Calculated properties

## cubic cesium calcium chloride
AM05 results
calculated E_g: 5.48 eV

## CdI₂ (cadmium(II) iodide), two-dimensional (2D) nanosheet
DFT (PBEsol) results
CBM depth below vacuum: 3.84 eV